- (0001)-oriented wurtzite Al0.67Sc0.33N between short-circuited titanium-terminated TiN(111) electrodes, 8 cation layers, zigzag-chain ordered alloy, rock-salt TiN lattice-matched to the film, abrupt monodomain, interfacial electrode metal plane at the top interface substituted by W, polarization directed away from the top interface: LDA on r2SCAN+rVV10 geometries (remark: not checked against measurements; the electrode is strained by up to 5.6%; an electrode reconstructed) shift of the electron Schottky barrier at the upper interface relative to the unmodified interface -0.02 eV